| crystal | space group | functional | result | experiment |
|---|---|---|---|---|
| BaMg2Cu2Sn2 | R-3m | r2SCAN | crystallographic density Dx 5.51 g/cm3; atomisation energy per atom 3.17 eV per atom; total density of states (TDOS) at EF 0.28 per eV per atom | - |
| Cs-Pb compound CsPb6 | Fm-3 | PBE | crystallographic density Dx 6.13 g/cm3; decomposition energy ΔEd (compound minus competing phases) 63 meV per atom; atomisation energy per atom 2.66 eV per atom | - |
| Co-Ni compound CoNi5 | R32 | r2SCAN | crystallographic density Dx 9.26 g/cm3; decomposition energy ΔEd (compound minus competing phases) 36 meV per atom; atomisation energy per atom 4.64 eV per atom; total density of states (TDOS) at EF 1.21 per eV per atom | - |
| silver copper vanadium telluride Ag2CuVTe4 | P-42m | r2SCAN | crystallographic density Dx 5.77 g/cm3; decomposition energy ΔEd (compound minus competing phases) 28 meV per atom; atomisation energy per atom 3.17 eV per atom | - |
| potassium zinc fluoride K2ZnF4 | Fd-3m | r2SCAN | crystallographic density Dx 3.00 g/cm3; atomisation energy per atom 3.71 eV per atom | - |
| cesium chromium sulfide CsCr5S8 | C2/m | PBE | crystallographic density Dx 4.01 g/cm3; decomposition energy ΔEd (compound minus competing phases) -21 meV per atom; atomisation energy per atom 4.10 eV per atom | - |
| KHSO4·H2O | P1 | r2SCAN+rVV10 | crystallographic density Dx 2.04 g/cm3; decomposition energy ΔEd (compound minus competing phases) 39 meV per atom; atomisation energy per atom 4.00 eV per atom | - |
| YAg3Cl6 | R-3 | r2SCAN+rVV10 | crystallographic density Dx 4.22 g/cm3; decomposition energy ΔEd (compound minus competing phases) 24 meV per atom; atomisation energy per atom 3.63 eV per atom | - |
| CuMgO4H4 | Pm | r2SCAN+D3 | crystallographic density Dx 3.07 g/cm3; decomposition energy ΔEd (compound minus competing phases) 77 meV per atom | - |
| Gd2NI3 | C2/m | r2SCAN+rVV10 | crystallographic density Dx 6.30 g/cm3; atomisation energy per atom 4.64 eV per atom | - |
| SiH3F | Cmc2_1 | rev-vdW-DF2 | crystallographic density Dx 1.22 g/cm3; decomposition energy ΔEd (compound minus competing phases) 47 meV per atom | - |
| NaCuNiF6 | R-3 | r2SCAN+rVV10 | crystallographic density Dx 4.11 g/cm3; decomposition energy ΔEd (compound minus competing phases) 6 meV per atom; atomisation energy per atom 3.94 eV per atom | - |
| cubic HgF2 | - | PBE | crystallographic density Dx 8.81 g/cm3; atomisation energy per atom 2.22 eV per atom | cohesive energy = 2.25 eV per atom (heats of formation) |
| Mg-Rh-Zn-Pb compound Mg2Rh2Zn3Pb | P6_3/mmc | r2SCAN | crystallographic density Dx 8.28 g/cm3; atomisation energy per atom 2.90 eV per atom; total density of states (TDOS) at EF 0.39 per eV per atom | - |
| nickel oxide NiO | Fm-3m | r2SCAN+U | crystallographic density Dx 6.78 g/cm3; decomposition energy ΔEd (compound minus competing phases) -153 meV per atom | density = 6.67 g/cm³ (slightly nickel-deficient) |
| La2HfO4Te | P4/mmm | PBE | crystallographic density Dx 7.61 g/cm3; atomisation energy per atom 6.72 eV per atom | - |
| Bi2TeO6 | R-3 | r2SCAN+D3 | crystallographic density Dx 7.89 g/cm3; decomposition energy ΔEd (compound minus competing phases) 104 meV per atom | - |
| Gd-Pd-In compound GdPd4In3 | Im-3m | r2SCAN | crystallographic density Dx 10.34 g/cm3; atomisation energy per atom 4.08 eV per atom; total density of states (TDOS) at EF 0.46 per eV per atom | - |
| CrMnGaC | P63mc | r2SCAN | crystallographic density Dx 6.78 g/cm3; decomposition energy ΔEd (compound minus competing phases) 14 meV per atom; atomisation energy per atom 4.42 eV per atom; total density of states (TDOS) at EF 0.26 per eV per atom | - |
| CuNbO3 | R3c | r2SCAN | crystallographic density Dx 6.12 g/cm3; decomposition energy ΔEd (compound minus competing phases) 77 meV per atom; atomisation energy per atom 5.87 eV per atom | - |
| cesium chromium selenide Cs2CrSe2 | Ibam | r2SCAN+rVV10 | crystallographic density Dx 4.46 g/cm3; atomisation energy per atom 3.25 eV per atom | - |
| Cs2PtHg | Fm-3m | r2SCAN+rVV10 | crystallographic density Dx 7.78 g/cm3; atomisation energy per atom 2.15 eV per atom | - |
| Sr3SnSe4 | Fmm2 | r2SCAN+rVV10 | crystallographic density Dx 4.82 g/cm3; decomposition energy ΔEd (compound minus competing phases) 15 meV per atom; atomisation energy per atom 4.41 eV per atom | - |
| rubidium iron fluoride RbFeF4 | P4/mmm | r2SCAN | crystallographic density Dx 3.74 g/cm3; decomposition energy ΔEd (compound minus competing phases) 14 meV per atom; atomisation energy per atom 4.29 eV per atom | - |